DFT results

Formula  Symmetry  System  Functional  Remark  Result
(2,4-dimethylpentadienyl)(ethylcyclopentadienyl)ruthenium adsorbed on hydroxylated monoclinic HfO2(-111), with 2.3 terminal OH and 2.3 bridging OH per nm²  -  adsorbed without dissociation, 0.76/nm²  r2SCAN+rVV10  not checked against measurements  adsorption energy, defined as E(adsorbate/surface) − E(surface) − E(free adsorbate) -1.21 eV
monoclinic TaNi₃  -  r2SCAN-optimized geometry with lattice parameters a < b < c  LAK  -  ρλ product (constant mean free path, from the direction-averaged conductivity) 22.8 ×10⁻¹⁶ Ω m²
non-crystalline InGaZnO₄  -  In atom (neighbours O at 2.02, 2.07, 2.08 and 2.18 Å; nearest metal Ga at 2.98 Å; 1.85 Å from the defect) at an O vacancy holding one H (charge 0; as H on metal; the missing O was bonded to 2 In, 1 Ga and 1 Zn; nearest metals In at 1.9 Å, In at 2.1 Å, Zn at 2.2 Å, Ga at 3.3 Å and Ga at 3.4 Å)  DFT-r2SCAN  a learned potential made the glass; it may ionize in a larger cell; this form is never the stable one in HSE06  s-projected atomic spin population (PAW sphere) 0.013 electrons; p-electron spin moment of the atom within its PAW sphere 0.016 electrons; d-orbital spin population in the atom's PAW sphere 0.012 electrons
Ir(111) with 8.8×10¹⁴ cm⁻² F adsorbed on the terrace  -  etch step *IrF4 + *F → IrF5(g) (the Ir is an adatom, and takes F from the terrace), 1.02 nm² surface cell  rev-vdW-DF2//r2SCAN+rVV10  not checked against measurements; its electronic state is in doubt; the initial surface has a lower form; the open-shell product is less sure  ΔE_rxn (to separated products) 3.24 eV
CCHCHCHCC* + O* → CCCHCHCC* + OH* step on the (111) surface of Mo  -  -  RPBE//rev-vdW-DF2  -  activation energy relative to the separately adsorbed reactants 1.37 eV
wurtzite ZnO  P63mc  Au on Zn's site, charge -1, Au relaxed off the site  DFT-r2SCAN  -  off-centre shift of gold relative to the lattice site 0.73 angstrom
cubic CoSi₂  Fm-3m  fluorite-type structure, under a constant hydrostatic pressure of 8 GPa, in shear on (001) along [110], other stresses relaxed, stress and strain counted from the hydrostatic state  DFT-r2SCAN  past the first instability in r2SCAN  Si–Si distance for the most elongated Si–Si neighbor pair under 28% shear strain 2.976 angstrom; Si–Si distance for the most elongated Si–Si neighbor pair under 31.5% shear strain 2.999 angstrom; Si–Si distance for the most elongated Si–Si neighbor pair under 35% shear strain 3.018 angstrom; Si–Si distance for the most elongated Si–Si neighbor pair under 38.5% shear strain 3.041 angstrom; Si–Si distance for the most elongated Si–Si neighbor pair under 42% shear strain 3.070 angstrom
hafnon (HfSiO₄)  -  B on the Si site adjacent to a H interstitial, ground-state configuration in each charge state  DD-r2SCAN  the pair may not be bound; not checked against measurements  transition level (0/-2) above E_v 6.64 eV; pressure coefficient of the (0/-2) transition level relative to the valence band maximum 17 meV/GPa; pressure coefficient of E_C − ε(0/-2) 7 meV/GPa
amorphous In-Ga-Zn-O (In:Ga:Zn = 1:1:2)  -  O atom (bonded to 1 In, 1 Ga and 2 Zn at 1.95 to 2.16 Å), non-defective cell, melt-quench realization 4  r2SCAN with semicore states  such values missed their lab check; a learned potential made the glass  C_Q(¹⁷O) -2.16 MHz
the gas-phase dissociation mmp → Me2CO + CH2OMe  -  parent molecule: 1-methoxy-2-methyl-2-propoxyl radical  ωB97M-V//ωB97X-D3(BJ)  not checked against measurements  bond dissociation energy (BDE) at 0 K -0.03 eV
fourth transition state in the aqueous cleavage of the Si-Sn bond of SiF3-SnH3 (a cluster model of SiGeSn) by F⁻  -  3 further explicit waters, etchant at 1 mol/L, associative path; at this point: 2 H transfers  B3LYP-D4/C-PCM  -  Si–Sn distance to the leaving group 5.333 angstrom; magnitude of the imaginary vibrational frequency 1278 cm^-1
the gas-phase dissociation GaH2(AsH3) → GaH(AsH3) + H  -  -  PBE0-D3(BJ)//ωB97X-D3(BJ)  not checked against measurements  bond dissociation energy (BDE) at 0 K 1.84 eV
4H-SiC  -  Pt interstitial, net magnetization 1 μB (q = +1), 0 μB (q = 0)  HISS  such values missed their lab check  photon energy of vertical emission on electron capture at charge +1, if radiative 1.42 eV; vertical photoionization energy for electron emission from charge state 0 2.85 eV; vertical photoluminescence energy for hole capture at charge 0 0.84 eV; Franck-Condon photoionization energy for hole release from charge +1 2.26 eV
NF3 adsorbed on α-cristobalite SiO2(101) with 4.9 single silanols per nm²  -  coverage 0.61 per nm², intact  RPBE-D3//r2SCAN+rVV10  the same calculation in r2SCAN+rVV10 missed its lab check  adsorption energy, defined as E(adsorbate/surface) − E(surface) − E(free adsorbate) -0.11 eV
monoclinic (P21/c) HfO2 with Y on 12.5% of the cation sites and compensating vacancies on 3.12% of the O sites, with the dopants clustered on neighbouring sites  -  unstrained Hf₂₈Y₄O₆₂ supercell  DFT (LDA)  -  ε_r^S (static, mean) 16.8; lowest principal low-frequency permittivity at constant strain, electronic plus ionic 14.5; intermediate principal clamped static permittivity ε^S 17.2; largest principal static dielectric constant at fixed strain 18.9
amorphous Si₃N₄ with 4.3×10¹⁴ cm⁻² NH₂ and 4.3×10¹⁴ cm⁻² NH  -  reaction NH2* + Hacac → acac* + NH3 (Hacac = acetylacetone (enol)), 1.16 nm² supercell  rev-vdW-DF2//r2SCAN+rVV10  r2SCAN+rVV10 missed its lab check on barriers; a higher saddle may lie on the way; its edge-sharing tetrahedra may be unusually reactive; one patch of a glass that a learned potential made; the slab has a lower form  activation barrier from the adsorbed state 0.82 eV; transition-state energy relative to the separated reactants 0.15 eV
SiO₂-on-silicon system with (111) substrate orientation  -  O atom (bonded to 2 Si at 1.59 to 1.78 Å with an angle of 120°; 2.3 Å from the defect's centre; 5.8 Å into the amorphous SiO2 from the interface) at interstitial H (charge -1; 6.0 Å into the amorphous SiO2 from the interface) in a stack  DFT-HSE06  one small model of the interface  q_IAO(O) in the ground state -0.94 e
SiH3(NMe2) adsorbed on bare Co(0001)  -  coverage 1.19 per nm², intact  vdW-DF2  the same calculation in r2SCAN+rVV10 missed its lab check; partly dissociated, with a bond stretched by over 18%; at best metastable, as a reacted form is lower in r2SCAN+rVV10  adsorption energy, defined as E(adsorbate/surface) − E(surface) − E(free adsorbate) -0.95 eV
bare Ru(0001) slab  -  tetraisopropoxohafnium adsorbed on a full inhibitor layer of aniline (bound by aniline → C6H6N* + ½ H2; 1.9 per nm²), 1.57 nm² supercell  transition-state theory on rev-vdW-DF2//r2SCAN+rVV10  not checked against measurements; with estimated vibrations  Arrhenius desorption activation energy of the intact molecule at 250 °C 1.72 eV; 150 °C rate constant for desorption as the intact molecule, as log10(k/s⁻¹) 1.1; 250 °C rate constant for desorption as the intact molecule, as log10(k/s⁻¹) 5.0; 350 °C rate constant for desorption as the intact molecule, as log10(k/s⁻¹) 7.6
hydroxylated α-Al₂O₃(0001) surface with 15.3 bridging OH groups per nm²  -  band of the symmetric C-H stretch of CH3 bonded to N (2 modes per cell) at the reacting site after the step O-H* + SiMe2(NMe2)2 → O-SiMe2(NMe2)* + HNMe2, cell area 1.4 nm²  DFT-PBEsol  such values missed their lab check in r2SCAN+rVV10; the product may have lower forms  intensity-weighted average harmonic wavenumber 2867 cm^-1
gas-phase reaction Ge(OtBu)2 → Ge(OtBu) + OtBu  -  -  a collision-limit estimate on CCSD(T)//PBE0-D3(BJ)  not checked against measurements  log₁₀ of the upper-bound high-pressure-limit rate coefficient in s⁻¹ at 200 °C -23.3; log₁₀ of the upper-bound high-pressure-limit rate coefficient in s⁻¹ at 300 °C -15.7; log₁₀ of the upper-bound high-pressure-limit rate coefficient in s⁻¹ at 400 °C -10.4
Mn + Zn system (two neutral atoms in free space)  -  b = 0 trajectory on the lowest electronic state found, as a function of relative translational energy  scalar-relativistic Hartree-Fock  not checked against measurements  r_min(E = 1 eV) 2.470 angstrom; r_min(E = 3 eV) 2.017 angstrom; r_min(E = 10 eV) 1.610 angstrom; r_min(E = 30 eV) 1.291 angstrom; r_min(E = 100 eV) 0.991 angstrom; r_min(E = 300 eV) 0.741 angstrom
gas-phase reaction Rh(EtCp)(chd) → Rh(chd) + EtCp  -  chd: 1,3-cyclohexadiene  r2SCAN+rVV10//PBE0-D3(BJ)  not checked against measurements; a structure keeps a stray imaginary mode  enthalpy of reaction at 298 K 444.2 kJ mol⁻¹
solid Zr(C13H14)(OMe)(Me) (C13H14 has SMILES CC(C)(c1ccc[cH-]1)c1ccc[cH-]1)  -  crystal of discrete molecules packed in P21/c, 4 f.u. in the primitive cell  r2SCAN+rVV10//rev-vdW-DF2  the same calculation in rev-vdW-DF2 missed its lab check on differences between like compounds  ΔE_sub (static, no vibrations) 115.6 kJ mol⁻¹; heat of sublimation at 298 K (approximated as static energy − 2RT) 110.6 kJ mol⁻¹
V_O–F complex near the a-SiO₂/a-InGaZnO₄ interface  -  within non-crystalline SiO₂, 0.3 Å from interface no. 1  DFT-r2SCAN  one site in one model; a nearby site is lower; a lower state of another sort isn't counted; not checked against measurements  E_b(F) referenced to F interstitial 3.8 Å inside a-SiO₂, bound > 0, E_F = midgap of a-InGaZnO₄ 3.38 eV; binding energy (positive if bound) relative to interstitial F 3.8 Å into the amorphous SiO₂, Fermi level at the CBM of amorphous InGaZnO₄ 3.38 eV
gas-phase reaction Zr(MeCp)2Me(OMe) + H2O → Zr(MeCp)Me(OH)(OMe) + MeCpH  -  -  PBE0-D3(BJ)  not checked against measurements  enthalpy of reaction at 298 K 25.8 kJ mol⁻¹; ΔS of reaction at T = 298 K and p = 1 bar 63 J/(mol K)
amorphous HfO2 between Ru(0001) electrodes  -  Ru atom (bonded to 9 Ru at 2.59 to 2.73 Å and 2 Hf at 3.15 to 3.27 Å; 2.2 Å from the defect's centre; in the electrode's outer plane) at an O vacancy (2.2 Å into the amorphous HfO2 from the electrode's outer plane) in a stack  LAK ΔSCF on r2SCAN geometries  atoms' shifts narrowly missed their lab check; one small model of the interface; the stack has a lower, rebuilt form; includes a wider rearrangement of the stack  Ru 3d chemical shift with respect to RuO₄ vapour (solid's binding energy from the Fermi level, vapour's from the vacuum level) -15.71 eV; ΔBE of Ru 3d (reference: mean line inside the electrode, defect absent) -0.46 eV
an O dangling bond (backed by one Hf) near the interface of amorphous HfO2 on monolayer WS2  -  2.0 Å into the amorphous HfO2 from interface 1  HSE06+D3(BJ)  one site in one model; this method missed its lab check  isotropic 17O hyperfine splitting constant of the atom bearing the most spin density, in the 0 charge state -49.7 MHz
adsorbed gold cluster of 4 atoms on single-layer WS₂  -  lowest-energy structure found, unreacted with the surface  rev-vdW-DF2  the same calculation in r2SCAN+rVV10 missed its lab check  per-atom dissociation energy of the supported cluster into isolated adatoms 1.26 eV; dissociation energy for loss of one atom as an isolated adatom 2.03 eV; excess energy per atom relative to the bulk metal 1.29 eV; average binding energy per atom of the supported cluster, free-atom reference (positive = bound) 2.08 eV; E_2 + E_2 − E_N (adsorbed clusters, N the total number of atoms) 1.02 eV
reaction [ScCl(H₂O)₇]²⁺ + Cl⁻ ⇌ [ScCl₂(H₂O)₅]⁺ + 2 H₂O in aqueous solution  -  -  r2SCAN-D4/SMD//B3LYP-D4 with no outer waters  the same calculation in ωB97M-V/SMD missed its lab check; the method's mean absolute error on like measurements is 8.8 log units  log10 of the complex formation constant at 25 °C 9.1
AlN(0001) fully covered by NH₂ and NH₃ in a 3:1 ratio, one per top Al site  -  reaction N-H* + MoOCl4 → N-MoOCl3* + HCl, 1.00 nm² supercell  rev-vdW-DF2//r2SCAN+rVV10  r2SCAN+rVV10 missed its lab check on barriers; other bonds change too; the polar slab has an unscreened field  transition-state energy relative to the separated reactants 0.03 eV
gas-phase dissociation ZrF4(OMe2) → ZrF3(OMe2) + F  -  -  PBE0-D3(BJ)//ωB97X-D3(BJ)  not checked against measurements  bond dissociation energy (BDE) at 0 K 6.61 eV